- substrate-free ultrathin film of anatase-type TiO<sub>2</sub> (parent space group I41/amd, (112) orientation, 8 cation layers), without adsorbed species: HSE06 on r²SCAN+rVV10 geometries (remark: not checked against measurements; these methods wrongly put other TiO2 phases below rutile) energy difference ΔE relative to the bulk tetragonal rutile (P42/mnm) phase 106.5 meV per cation, excess energy of the underlying bulk polymorph over bulk rutile (P42/mnm) -91.7 meV per cation